Simulation summary

crystal  space group  case  method  volume [Å³/atom]
Be2CdZn2S5 (beryllium cadmium zinc sulfide)  R3m, No. 160  biaxially strained by +1% in the (11-20) plane  DFT (r2SCAN)  19